Computed values

clean TiN(100) slab, Cl atom (bonded to Ti of the surface; one of 2 alike) of the adsorbed product of the step TiCl3* → TiCl2* + Cl* (earlier: TiCl4 dissociates at its bond to Cl), θ = 0.86 nm⁻² / r2SCAN ΔSCF on r2SCAN+rVV10 geometries (remark: not checked against measurements; the product may have lower forms) / core-level Cl 2p3/2 binding-energy shift (relative to Cl bonded to Ti in gaseous TiCl4, after adding the adsorbate-free surface's work function): -5.38 eV / initial-state part of the Cl 2p3/2 shift (relative to Cl bonded to Ti in gaseous TiCl4, after adding the adsorbate-free surface's work function): -3.35 eV / final-state (screening) part of the Cl 2p3/2 shift (relative to Cl bonded to Ti in gaseous TiCl4, after adding the adsorbate-free surface's work function): -2.03 eV
pristine am-HfO2 surface, Cl atom (in Cl3Hf; bonded to Hf; Cl-Hf 2.35 Å) of reacted HfCl4 (split into Cl3Hf (on Hf and O) and Cl (on Hf)), θ = 0.84 nm⁻² / PBEsol ΔSCF on r2SCAN+rVV10 geometries (remark: not checked against measurements; one small patch, and a learned potential made the glass; other products may be lower) / core-level Cl 2p3/2 binding-energy shift (relative to Cl bonded to Hf in gaseous HfCl4): -2.33 eV